When the Al_{Ge}–Liᵢ pair in α-Ge (at the measured lattice, charge 0, C3v symmetry, atom: the defect's Li, with 1 Al and 9 Ge as neighbours) is calculated with r²SCAN, the on-site force constant along the stiffest axis (all other atoms fixed) is 3.22 eV/Å², the on-site IFC (intermediate axis, other atoms fixed) is 3.04 eV/Å² and the on-site IFC (softest axis, other atoms fixed) is 3.00 eV/Å².